DFT results

- Si-doped monoclinic Hf0.5Zr0.5O2 (P21/c) with 3.12% of cation sites substituted, zero stress, one Zr16Hf15SiO64 special quasirandom structure (SQS): r2SCAN+rVV10 (remark: not checked against measurements) bulk modulus K (VRH) 194 GPa, isotropic aggregate shear modulus, (GV + GR)/2 90 GPa
- gallium-doped ZrO2 in the polar Pca2_1 phase, Ga on 6.25% of cation sites with compensating V_O on 1.56% of O sites, zero stress, one Zr30Ga2O63 special quasirandom structure (SQS): HSE06 (remark: not checked against measurements) bulk modulus K (VRH) 192 GPa, isotropic aggregate shear modulus, (GV + GR)/2 87 GPa
- titanium-doped HfO2 in the polar Pca2_1 phase, Ti on 3.12% of cation sites, zero stress, one Hf31TiO64 special quasirandom structure (SQS): HSE06 (remark: not checked against measurements) bulk modulus K (VRH) 202 GPa, isotropic aggregate shear modulus, (GV + GR)/2 115 GPa
- polar orthorhombic (Pca21) Hf0.5Zr0.5O2 with La on 3.12% of the cation sites, Gd on 3.12% of the cation sites and compensating vacancies on 1.56% of the O sites, stress-free, one quasi-random Hf15Zr15LaGdO63 cell: r2SCAN+rVV10 (remark: not checked against measurements) bulk modulus K (VRH) 206 GPa, isotropic aggregate shear modulus, (GV + GR)/2 105 GPa
- C-doped monoclinic ZrO2 (P21/c) with 3.12% of cation sites substituted, zero stress, one Zr31CO64 special quasirandom structure (SQS): r2SCAN+rVV10 (remark: not checked against measurements) bulk modulus K (VRH) 188 GPa, isotropic aggregate shear modulus, (GV + GR)/2 88 GPa
- nitrogen-doped polar orthorhombic HfO2 (space group Pca2_1), N on 6.25% of anion sites, compensating V_O on 3.12% of O sites, no external stress, supercell composition Hf32O58N4: r2SCAN (remark: not checked against measurements) bulk modulus K (VRH) 221 GPa, isotropic aggregate shear modulus, (GV + GR)/2 107 GPa
- manganese-doped HfO2 in the polar Pca2_1 phase, Mn on 9.38% of cation sites with compensating V_O on 4.69% of O sites, zero stress, one Hf29Mn3O61 special quasirandom structure (SQS): PBEsol (remark: not checked against measurements; the polar phase is strongly distorted; uncertain, as one strain is very soft) bulk modulus K (VRH) 190 GPa, isotropic aggregate shear modulus, (GV + GR)/2 70 GPa
- erbium-doped Hf0.5Zr0.5O2 in the polar Pca2_1 phase, Er on 12.5% of cation sites with compensating V_O on 3.12% of O sites, zero stress, one Hf14Zr14Er4O62 special quasirandom structure (SQS): PBEsol (remark: not checked against measurements) bulk modulus K (VRH) 203 GPa, isotropic aggregate shear modulus, (GV + GR)/2 86 GPa
- polar orthorhombic (Pca21) HfO2 with Y on 12.5% of the cation sites, Ti on 6.25% of the cation sites and compensating vacancies on 3.12% of the O sites, stress-free, one quasi-random Hf26Y4Ti2O62 cell: r2SCAN+rVV10 (remark: not checked against measurements; the polar phase is strongly distorted) bulk modulus K (VRH) 218 GPa, isotropic aggregate shear modulus, (GV + GR)/2 97 GPa
- polar o-HfO2 co-doped with cation-site Al (12.5%) and anion-site F (6.25%), zero stress, one Hf28Al4O60F4 special quasirandom structure (SQS): r2SCAN+rVV10 (remark: not checked against measurements; a more distorted form of the stress-free polar phase is lower; uncertain, as one strain is very soft) bulk modulus K (VRH) 178 GPa, isotropic aggregate shear modulus, (GV + GR)/2 96 GPa
- Y-doped polar orthorhombic ZrO2 (Pca2₁) with Y on 6.25% of cation sites, compensating vacancies on 1.56% of O sites, and the dopants filling adjacent cation planes normal to b in turn, no external stress, supercell composition Zr30Y2O63: r2SCAN (remark: not checked against measurements) bulk modulus K (VRH) 198 GPa, isotropic aggregate shear modulus, (GV + GR)/2 97 GPa
- Pca2₁ ZrO2 with Al on 12.5% and Nb on 12.5% of the cation sites, zero stress, one Zr24Al4Nb4O64 special quasirandom structure (SQS): r2SCAN (remark: not checked against measurements; uncertain, as one strain is very soft) bulk modulus K (VRH) 137 GPa, isotropic aggregate shear modulus, (GV + GR)/2 68 GPa
- antimony-doped ZrO2 in the polar Pca2_1 phase, Sb on 12.5% of cation sites with compensating V_O on 3.12% of O sites, zero stress, one Zr28Sb4O62 special quasirandom structure (SQS): r2SCAN (remark: not checked against measurements; uncertain, as one strain is very soft) bulk modulus K (VRH) 96 GPa, isotropic aggregate shear modulus, (GV + GR)/2 43 GPa
- gadolinium-doped Hf0.25Zr0.75O2 in the polar Pca2_1 phase, Gd on 12.5% of cation sites with compensating V_O on 3.12% of O sites, zero stress, one Zr21Hf7Gd4O62 special quasirandom structure (SQS): HSE06 (remark: not checked against measurements; the polar phase is strongly distorted; a more distorted form of the stress-free polar phase is lower; uncertain, as one strain is very soft) bulk modulus K (VRH) 179 GPa, isotropic aggregate shear modulus, (GV + GR)/2 65 GPa
- HfO2, polar orthorhombic phase (Pca21), fully relaxed cell: PBEsol (remark: not checked against measurements) bulk modulus K (VRH) 222 GPa, isotropic aggregate shear modulus, (GV + GR)/2 114 GPa
- polar orthorhombic (Pca21) HfO2 with Sn on 3.12% of the cation sites and uncompensated vacancies on 3.12% of the O sites, stress-free, one quasi-random Hf31SnO62 cell: r2SCAN+rVV10 (remark: not checked against measurements) bulk modulus K (VRH) 214 GPa, isotropic aggregate shear modulus, (GV + GR)/2 112 GPa
- tetragonal (P42/nmc) HfO2 with Sr on 6.25% of the cation sites and compensating vacancies on 3.12% of the O sites, stress-free, one quasi-random Hf30Sr2O62 cell: r2SCAN+rVV10 (remark: not checked against measurements; the tetragonal cell is distorted, and is tetragonal only on average) bulk modulus K (VRH) 211 GPa, isotropic aggregate shear modulus, (GV + GR)/2 78 GPa
- cerium-doped ZrO2 in the polar Pca2_1 phase, Ce on 3.12% of cation sites, zero stress, one Zr31CeO64 special quasirandom structure (SQS): PBEsol (remark: not checked against measurements) bulk modulus K (VRH) 207 GPa, isotropic aggregate shear modulus, (GV + GR)/2 101 GPa
- vacancy-compensated Cd-doped ZrO2 (monoclinic, P21/c) with 3.12% Cd on cation sites and 1.56% vacancies on O sites, zero stress, one Zr31CdO63 special quasirandom structure (SQS): r2SCAN+rVV10 (remark: not checked against measurements) bulk modulus K (VRH) 173 GPa, isotropic aggregate shear modulus, (GV + GR)/2 88 GPa
- orthorhombic Pca2_1 ZrO2 with La and Ti on 6.25% and 3.12% of the cation sites and compensating V_O on 1.56% of the O sites, zero stress, one Zr29La2TiO63 special quasirandom structure (SQS): r2SCAN+rVV10 (remark: not checked against measurements) bulk modulus K (VRH) 185 GPa, isotropic aggregate shear modulus, (GV + GR)/2 93 GPa
- barium-doped Hf0.75Zr0.25O2 in the polar Pca2_1 phase, Ba on 3.12% of cation sites with compensating V_O on 1.56% of O sites, zero stress, one Hf23Zr8BaO63 special quasirandom structure (SQS): r2SCAN+rVV10 (remark: not checked against measurements) bulk modulus K (VRH) 207 GPa, isotropic aggregate shear modulus, (GV + GR)/2 110 GPa
- orthorhombic Pca2_1 Hf0.5Zr0.5O2 with Al and Sc on 3.12% and 3.12% of the cation sites and compensating V_O on 1.56% of the O sites, zero stress, one Hf15Zr15AlScO63 special quasirandom structure (SQS): PBEsol (remark: not checked against measurements) bulk modulus K (VRH) 201 GPa, isotropic aggregate shear modulus, (GV + GR)/2 98 GPa
- orthorhombic Pca2_1 Hf0.5Zr0.5O2 with Y and Ga on 6.25% and 6.25% of the cation sites and compensating V_O on 3.12% of the O sites, zero stress, one Hf14Zr14Y2Ga2O62 special quasirandom structure (SQS): r2SCAN+rVV10 (remark: not checked against measurements) bulk modulus K (VRH) 203 GPa, isotropic aggregate shear modulus, (GV + GR)/2 91 GPa
- polar orthorhombic (Pca21) HfO2 with Si on 3.12% of the cation sites and uncompensated vacancies on 3.12% of the O sites, stress-free, one quasi-random Hf31SiO62 cell: r2SCAN (remark: not checked against measurements) bulk modulus K (VRH) 208 GPa, isotropic aggregate shear modulus, (GV + GR)/2 108 GPa